Computed values

## amorphous Ga-Zn oxide (Ga:Zn = 5:1), O atom (neighbours Ga at 1.87 Å (which has 5 O), Zn at 1.93 Å (4 O), Zn at 2.10 Å (4 O); 2.51 Å from the defect) at an O vacancy holding two H (charge +1; as two H on metals; the missing O was bonded to 2 Ga and 1 Zn; nearest metals Ga at 1.8 Å, Ga at 2.2 Å, Zn at 2.3 Å, Ga at 2.9 Å and Ga at 3.2 Å)
r2SCAN meta-GGA results
remark: a learned potential made the glass; the structure isn't a minimum in HSE06; this form is never the stable one in HSE06
¹⁷O isotropic hyperfine coupling constant: -13.9 MHz
smallest-magnitude principal component of the oxygen-17 hyperfine interaction: -1.9 MHz
principal value of A(¹⁷O) with the second-largest magnitude: -2.1 MHz
principal value of A(¹⁷O) with the largest magnitude: -37.7 MHz

## non-crystalline In–Ga–Zn oxide with [In]:[Ga]:[Zn] = 3:1:2, O atom (neighbours Ga at 1.90 Å (which has 4 O), Zn at 1.94 Å (4 O), Ga at 2.13 Å (5 O), Ga at 2.30 Å (4 O); 2.84 Å from the defect) at an O vacancy with one H 2.7 Å away (charge 0; as H on metal; the missing O was bonded to 1 In, 1 Ga and 2 Zn; the metals nearest to the vacant site are Ga at 1.7 Å, In at 2.0 Å, Zn at 2.8 Å, Zn at 3.0 Å and Zn at 3.0 Å)
r2SCAN meta-GGA results
remark: not checked against measurements; a learned potential made the glass; it may ionize in a larger cell; this form is never the stable one in HSE06
¹⁷O isotropic hyperfine coupling constant: -33.6 MHz
smallest-magnitude principal component of the oxygen-17 hyperfine interaction: -22.3 MHz
principal value of A(¹⁷O) with the second-largest magnitude: -22.5 MHz
principal value of A(¹⁷O) with the largest magnitude: -55.9 MHz